Simulation summary

scalar-relativistic r2SCAN predicts that an isolated pair of neutral Na and Ca atoms (lowest electronic state found, classical scattering by the repulsive part of the potential, by centre-of-mass energy) (remark: not checked against measurements) has a transport cross-section σtr at E = 100 eV of 2.95 Å², a transport cross-section σtr at E = 300 eV of 1.50 Å², a transport cross-section σtr at E = 1000 eV of 0.688 Å² and a transport cross-section σtr at E = 3000 eV of 0.285 Å².
r2SCAN + Boltzmann transport with a constant relaxation time predicts that C15 MgCu2 (r2SCAN structure) (remark: this method missed its lab check on Hall coefficients for a constant mean free path) has an ordinary RH at 295 K (low-field limit, negative if electron-like) of -1.28 ×10⁻¹⁰ m³/C.
r2SCAN+rVV10 predicts that the reaction O-H* + MoCl5 → O-MoCl4* + HCl at a full inhibitor layer of acetylacetone (enol) (bound by Hacac + OH* → C5H7O2* + H2O; 3.0 per nm²) on hydroxylated (-111) surface of monoclinic ZrO2, with 4.5 bridging OH groups per nm² (1.33 nm² cell) (remark: not checked against measurements; an unconfirmed saddle; the adsorbed precursor is ionized, so this holds only at about one per cell) has a transition-state energy relative to the adsorbed state of 1.86 eV.
r2SCAN gives an In atom (neighbours O at 2.04, 2.09, 2.13, 2.19 and 2.37 Å; nearest metal In at 3.24 Å; 2.88 Å from the defect) at interstitial H (charge +1; as a hydroxyl; nearest metals In at 2.5 Å, In at 2.7 Å, In at 2.7 Å, In at 2.9 Å and In at 3.2 Å) in amorphous In-Ga oxide (In:Ga = 3:1) (remark: not checked against measurements; a learned potential made the glass; without the cell's charged background, about 0.2 eV higher per unit of positive charge; with the core hole its sign may differ) an In 1s binding energy shift in the initial-state approximation, relative to the In mean in the pristine film of 0.33 eV and an initial-state indium 1s core-electron binding energy minus that of the same atom without the defect of 0.38 eV.
PBE0-D3(BJ) on r2SCAN+rVV10 geometries gives the reaction Si-O + HF → Si-F + H-O of one molecule with one Si-O bond in amorphous SiOC (9 at.% C, no H, modeled as Si42C10O64) (at one 1.63 Å bond picked as typical, with the attacked Si bonded to 4 O, and the leaving O to 2 Si at an angle of 134° to the bond) (remark: the same calculation in r2SCAN+rVV10 missed its lab check on reaction energies; the glass is a bond-switching model; the attacked bond doesn't fully break) a product-state energy with the free molecule plus empty glass as the zero of energy (negative = more stable) of 0.28 eV.
r2SCAN gives an O atom (bonded to 1 In, 2 Ga and 1 Zn; 3.44 Å from the defect) at interstitial H (charge -1; as a hydroxyl; nearest metals In at 2.5 Å, Ga at 2.6 Å, In at 2.8 Å, In at 2.8 Å and Zn at 2.9 Å) in low-density amorphous InGaZnO4 (5.53 g/cm³) (remark: such values missed their lab check; a learned potential made the glass; it may ionize in a larger cell; metals trap two of the electrons, and in HSE06 such forms are almost never as stable as charge +1) a ¹⁷O QCC (C_Q) of 3.64 MHz and an asymmetry parameter η of the electric field gradient tensor of 0.17.
ωB97M-V/SMD//B3LYP-D4 gives the first transition state in the aqueous cleavage of the Si-N bond of Si(NH2)3-NH2 (a cluster model of silicon nitride) by water (helped by F⁻) (3 further explicit waters, etchant at 1 mol/L, associative path; at this point: Si-O forms) a Si(central)–N(leaving) Wiberg index of 0.55, a central Si atomic charge (IAO) of 1.75 e, a charge of the departing N atom in the intrinsic atomic orbital basis of -0.80 e and a Wiberg index of the developing Si···O bond of 0.12.
r2SCAN+rVV10 gives tetragonal (P42/nmc) Hf0.5Zr0.5O2 with N on 9.38% of the anion sites and compensating vacancies on 4.69% of the O sites (stress-free, one quasi-random Hf16Zr16O55N6 cell) a cell volume normalised by the number of cation sites of 33.05 Å3.
harmonic transition-state theory on RPBE//rev-vdW-DF2 gives MoF6* → MoF5* + F* on Si-terminated tetragonal MoSi2(112) with 16.9 preadsorbed Si atoms/nm² (1.24 nm² cell) (remark: the layer has a lower arrangement that the search missed; the surface itself rearranges; counts from the reactant's rearranged layer; only an estimate, as no saddle converged; further bonds break past the saddle) a log10 of the probability of reaction per surface impingement from the gas at 300 °C of 0.0.
rev-vdW-DF2 gives Ir(EtCp)(cod) adsorbed on Al/Ir-terminated IrAl(110) precovered with 4.5 Al per nm² (1.79 nm² cell, cod: 1,5-cyclooctadiene) a closest Ir(ads)–Al(surf) contact of 2.45 Å, a closest C(ads)–Al(surf) contact of 2.01 Å, a d_max(C-C) within the adsorbate of 1.54 Å and a d_max(Ir-C) within the adsorbate of 2.34 Å.
r2SCAN+rVV10 gives the band of the bend of GeH bonded to Ge and two Si (4 modes per cell) at the reacting site before the step H* + H* → H2(g) (at two bonded surface atoms (Ge-H and Ge-H)) on hydrogen-covered silicon (110) (1.3 nm² cell) an intensity-weighted average harmonic wavenumber of 581 cm⁻¹ and a harmonic wavenumber after deuteration (H → D) of 416 cm⁻¹.
harmonic transition-state theory on RPBE//rev-vdW-DF2 gives the surface reaction AlH2(N(CH3)3)(ads) → AlH2(ads) + N(CH3)3(ads) on RuAl(100) with Al termination (remark: the barrier may be too low, as DFT didn't follow the whole path) a log10 of the forward rate constant in s⁻¹ at 200 °C of 6.6, a log10 of the forward rate constant in s⁻¹ at 300 °C of 7.8, a log10 of the forward rate constant in s⁻¹ at 400 °C of 8.6 and a log₁₀(k_−1/s⁻¹), reverse step, per site with θ = 1 for each reacting adsorbate, T = 300 °C of 6.2.